{"compound": "perovskite BaTiO₃ supercell of 8 formula units with 1 Ti replaced by Sc and 1 H added interstitially", "system": "most stable configuration found, fully relaxed cell, P1 symmetry", "method": "r2SCAN+rVV10", "remark": "not checked against measurements", "mean bond length of Ba [Å]": 2.849, "shortest bond of Ba [Å]": 2.712, "effective coordination number of Ba": 11.8, "largest displacement of Ba from its ideal site [Å]": 0.19, "mean bond length of Ti [Å]": 1.939, "shortest bond of Ti [Å]": 1.824}